Computed values

beta-Si3N4, (O_{i} + H_{i}) complex, charge 0, spin 1/2, about C1 symmetry, nucleus: N with 3 Si at 1.74 Å, 2.53 Å from the atom with the most spin | PBEsol on HSE06 geometries (remark: this charge is never the stable one) | ¹⁴N isotropic hyperfine coupling constant 2.10 MHz | ¹⁴N anisotropic hyperfine constant b (A∥ = a + 2b) 3.93 MHz | ¹⁴N quadrupole coupling constant e²qQ/h -2.06 MHz | net unpaired spin inside the atomic Voronoi polyhedron 0.071 electrons
c-Si, (O_{i} + v_{Si}) complex, most stable geometry for each charge state | HSE06 (remark: a charge isn't stable at this strain) | defect level (0/-1) above E_v with -2% biaxial strain in the (001) plane, in the energetically preferred orientation 1.031 eV